Computed values

When interstitial H in amorphous In-Ga-Zn oxide (In:Ga:Zn = 4:1:1) (charge -1, as a hydroxyl whose O is bonded to In at 2.10 Å, In at 2.13 Å, with the next O 1.56 Å from H) is calculated with r²SCAN (remark: a learned potential made the glass; this method's wavenumbers just missed their lab check), the harmonic O-H stretch wavenumber is 2728 cm-1, the O-H bond length is 1.014 Å and the Bader charge of H is 0.61 e.
We ran r²SCAN on H interstitial in amorphous InGaZnO4 (defect charge +1, OH group bound through O to two Zn (1.99, 2.31 Å) and one In (2.18 Å), next-nearest O at 2.0 Å from H) (remark: a learned potential made the glass; this method's wavenumbers just missed their lab check) and found that its harmonic O-H stretch wavenumber is 3482 cm-1, its O-H bond length is 0.978 Å and its Bader charge of H is 0.58 e.
We ran r²SCAN on H interstitial in amorphous In2O3 (q = -1, H attached to an O that binds In at 2.16 Å, 2.22 Å and 2.53 Å, with the second-nearest O 1.57 Å from H) (remark: a learned potential made the glass; this method's wavenumbers just missed their lab check) and found that its harmonic O-H stretch wavenumber is 2877 cm-1, its O-H bond length is 1.006 Å and its Bader charge of H is 0.62 e.
We ran r²SCAN on H_i defect in amorphous In-Zn oxide, cation ratio In:Zn = 1:1 (q = -1, H attached to an O that binds In at 2.20 Å, 2.24 Å and 2.27 Å, with the second-nearest O 1.6 Å from H) (remark: a learned potential made the glass; this method's wavenumbers just missed their lab check) and found that its harmonic O-H stretch wavenumber is 2847 cm-1, its O-H bond length is 1.007 Å and its Bader charge of H is 0.60 e.
We ran r²SCAN on H interstitial in amorphous In-Ga-Zn-O (In:Ga:Zn = 3:1:2) (q = -1, H attached to an O that binds In at 2.29 Å, 2.32 Å and 2.37 Å, with the second-nearest O 2.32 Å from H) (remark: a learned potential made the glass; this method's wavenumbers just missed their lab check) and found that its harmonic O-H stretch wavenumber is 3572 cm-1, its O-H bond length is 0.977 Å and its Bader charge of H is 0.59 e.
We ran r²SCAN on interstitial H in amorphous Ga-Zn oxide (Ga:Zn = 1:2) (charge -1, as a hydroxyl whose O is bonded to Ga at 1.92 Å, Zn at 2.12 Å, Zn at 2.34 Å, with the next O 1.98 Å from H) (remark: a learned potential made the glass; this method's wavenumbers just missed their lab check) and found that its harmonic O-H stretch wavenumber is 3567 cm-1, its O-H bond length is 0.974 Å and its Bader charge of H is 0.60 e.
We ran r²SCAN on interstitial H in amorphous Ga-Zn oxide (Ga:Zn = 5:1) (charge -1, as a hydroxyl whose O is bonded to Ga at 1.92 Å, Zn at 2.04 Å, with the next O 2.45 Å from H) (remark: a learned potential made the glass; this method's wavenumbers just missed their lab check) and found that its harmonic O-H stretch wavenumber is 3761 cm-1, its O-H bond length is 0.963 Å and its Bader charge of H is 0.54 e.
We ran r²SCAN on interstitial H in amorphous In-Ga-Zn oxide (In:Ga:Zn = 3:1:1) (charge -1, as a hydroxyl whose O is bonded to In at 2.17 Å, In at 2.23 Å, with the next O 1.82 Å from H) (remark: a learned potential made the glass; this method's wavenumbers just missed their lab check) and found that its harmonic O-H stretch wavenumber is 3293 cm-1, its O-H bond length is 0.986 Å and its Bader charge of H is 0.60 e.
We ran r²SCAN on H interstitial in amorphous In-Ga-Zn-O (In:Ga:Zn = 1:1:2) (charge -1 (hydroxyl), O–Zn bond lengths 2.10 and 2.13 Å, O–In 2.19 Å, H to next O 1.8 Å) (remark: a learned potential made the glass; this method's wavenumbers just missed their lab check) and found that its harmonic O-H stretch wavenumber is 3255 cm-1, its O-H bond length is 0.989 Å and its Bader charge of H is 0.62 e.
We ran r²SCAN on H_i defect in amorphous Ga-Zn oxide, cation ratio Ga:Zn = 2:1 (q = +1, hydroxyl with O–Ga = 1.86 Å and O–Zn = 1.93 Å, next O at 1.59 Å from H) (remark: a learned potential made the glass; this method's wavenumbers just missed their lab check) and found that its harmonic O-H stretch wavenumber is 2964 cm-1, its O-H bond length is 1.001 Å and its Bader charge of H is 0.63 e.
We ran r²SCAN on interstitial H in amorphous In-Zn oxide (In:Zn = 5:1) (charge -1, as a hydroxyl whose O is bonded to Zn at 2.15 Å, In at 2.27 Å, In at 2.35 Å, with the next O 1.81 Å from H) (remark: a learned potential made the glass; this method's wavenumbers just missed their lab check) and found that its harmonic O-H stretch wavenumber is 3397 cm-1, its O-H bond length is 0.982 Å and its Bader charge of H is 0.60 e.
We ran r²SCAN on H_i defect in amorphous In-Ga oxide, cation ratio In:Ga = 1:2 (q = -1, hydroxyl with O–Ga = 1.95 Å and O–In = 2.21 Å, next O at 1.82 Å from H) (remark: a learned potential made the glass; this method's wavenumbers just missed their lab check) and found that its harmonic O-H stretch wavenumber is 3336 cm-1, its O-H bond length is 0.985 Å and its Bader charge of H is 0.60 e.
When interstitial H in amorphous In-Zn oxide (In:Zn = 2:1) (charge -1, as a hydroxyl whose O is bonded to Zn at 1.96 Å, Zn at 2.06 Å, In at 2.24 Å, with the next O 2.22 Å from H) is calculated with r²SCAN (remark: a learned potential made the glass; this method's wavenumbers just missed their lab check), the harmonic O-H stretch wavenumber is 3349 cm-1, the O-H bond length is 0.979 Å and the Bader charge of H is 0.50 e.
When H interstitial in amorphous In-Ga-Zn-O (In:Ga:Zn = 5:1:3) (-1 charge state, OH with O bonded to Zn (2.04 Å) and In×2 (2.17/2.25 Å), d(H···O) = 1.66 Å to the next O) is calculated with r²SCAN (remark: a learned potential made the glass; this method's wavenumbers just missed their lab check), the harmonic O-H stretch wavenumber is 2898 cm-1, the O-H bond length is 1.006 Å and the Bader charge of H is 0.63 e.
We ran r²SCAN on H_i defect in amorphous Ga-Zn oxide, cation ratio Ga:Zn = 1:1 (q = +1, hydroxyl with O–Ga = 1.85 Å and O–Zn = 1.97 Å, next O at 1.83 Å from H) (remark: a learned potential made the glass; this method's wavenumbers just missed their lab check) and found that its harmonic O-H stretch wavenumber is 3331 cm-1, its O-H bond length is 0.984 Å and its Bader charge of H is 0.63 e.
We ran r²SCAN on H interstitial in amorphous In-Ga-Zn-O (In:Ga:Zn = 1:1:4) (-1 charge state, OH with O bonded to Ga (1.89 Å) and Zn×2 (2.05/2.26 Å), d(H···O) = 1.95 Å to the next O) (remark: a learned potential made the glass; this method's wavenumbers just missed their lab check) and found that its harmonic O-H stretch wavenumber is 3552 cm-1, its O-H bond length is 0.976 Å and its Bader charge of H is 0.61 e.